DFT results

HSE06 on r2SCAN geometries gives an O atom (bonded to 1 In, 1 Ga and 2 Zn; 3.51 Å from the defect) at interstitial H (charge +1; as a hydroxyl; nearest metals Zn at 2.3 Å, Zn at 2.4 Å, Zn at 2.8 Å, Zn at 2.9 Å and In at 2.9 Å) in amorphous In-Ga-Zn oxide (In:Ga:Zn = 1:3:6) (remark: such values missed their lab check; a learned potential made the glass) a ¹⁷O NMR quadrupolar coupling parameter C_Q of 1.81 MHz.
LAK on r2SCAN geometries gives an O atom (bonded to 2 In and 1 Zn; 3.91 Å from the defect) at an O vacancy with one H 3.9 Å away (charge +1; as H on metal; the missing O was bonded to 1 In and 3 Zn; the metals nearest to the vacant site are Zn at 2.0 Å, Zn at 2.1 Å, Zn at 2.4 Å, In at 2.5 Å and In at 3.0 Å) in amorphous 3:1:1 indium-gallium-zinc oxide (remark: such values missed their lab check; a learned potential made the glass) a ¹⁷O NMR quadrupolar coupling parameter C_Q of 4.32 MHz.
DFT-r2SCAN predicts that an O atom (bonded to 4 In; 3.75 Å from the defect) at interstitial H (charge -1; as H on metal; nearest metals In at 2.1 Å, In at 2.2 Å, In at 2.4 Å, In at 2.5 Å and In at 3.2 Å) in amorphous-phase In2O3 (remark: such values missed their lab check; a learned potential made the glass; usually not the lowest form at this charge; includes a lasting rearrangement of the glass) has a ¹⁷O NMR quadrupolar coupling parameter C_Q of -1.56 MHz and an asymmetry parameter η of the electric field gradient tensor of 0.66.
DFT-r2SCAN predicts that an O atom (bonded to 1 Ga and 2 Zn; 3.08 Å from the defect) at an O vacancy (charge +2; the missing O was bonded to 2 In and 1 Ga; nearest metals In at 1.7 Å, Ga at 2.1 Å, In at 2.5 Å, Ga at 2.8 Å and Zn at 3.0 Å) in amorphous 2:3:1 indium-gallium-zinc oxide (remark: such values missed their lab check; a learned potential made the glass; includes a lasting rearrangement of the glass) has a ¹⁷O NMR quadrupolar coupling parameter C_Q of 6.69 MHz and an asymmetry parameter η of the electric field gradient tensor of 0.67.